r2SCAN+rVV10 gives O-precovered W(110) (θ_O = 0.5 ML, 2×1, threefold hollows) after F adsorption to a coverage of 7.1 nm⁻² (1.13 nm² surface cell) (remark: a rebuilt layer, which a real surface needn't reach) a mean Bader charge (added F bonded to 2 W) of -0.68 e and a mean F-W bond length (added F bonded to 2 W) of 2.107 Å.

r2SCAN+rVV10 gives initially bare C-type (bixbyite) Y2O3(111) after HCl adsorption to a surface coverage of 9.3 per square nanometer (1.94 nm² surface cell) (remark: a rebuilt layer, which a real surface needn't reach) a mean Bader charge (added Cl bonded to 3 Y) of -0.76 e and a mean Cl-Y bond length (added Cl bonded to 3 Y) of 2.791 Å.